r2SCAN meta-GGA predicts that the (110) surface of monoclinic Rb2ThMo3O12 (C2/c) has a surface energy per unit area of 0.23 J/m2.
r2SCAN meta-GGA gives the (10-2) surface of monoclinic Zr4GeSb7 (Pm) a surface energy per unit area of 0.96 J/m2.
r2SCAN meta-GGA gives the (021) surface of Ag3Sb (Pmmn) a surface energy per unit area of 0.61 J/m2.
r2SCAN+rVV10 gives the (100) surface of Ca5Sn2As6 (Pbam) a surface energy per unit area of 0.65 J/m2.
r2SCAN meta-GGA gives the (100) surface of BaRu4Sb12 (Im-3) a surface energy per unit area of 0.87 J/m2.
r2SCAN meta-GGA gives the (110) surface of orthorhombic Zn3WN4 (Pmn21) a surface energy per unit area of 1.03 J/m2.
r2SCAN meta-GGA predicts that the (01-15) surface of rhombohedral Sc3ZrO (R3m) has a surface energy per unit area of 1.51 J/m2.
r2SCAN meta-GGA predicts that the (10-14) surface of Ca3Nb4O12F2 (R-3m) has a surface energy per unit area of 1.43 J/m2.
r2SCAN meta-GGA predicts that the (110) surface of Sc2SbS (Pnma) has a surface energy per unit area of 0.96 J/m2.
r2SCAN meta-GGA predicts that the (100) surface of tetragonal SrCu2S2 (I41/amd) has a surface energy per unit area of 0.43 J/m2.
r2SCAN meta-GGA gives the (110) surface of orthorhombic Mg3ZnSe4 (Pmn21) a surface energy per unit area of 0.46 J/m2.
r2SCAN meta-GGA predicts that the (001) surface of tetragonal Zr12AgAl3 (P4/mmm) has a surface energy per unit area of 1.64 J/m2.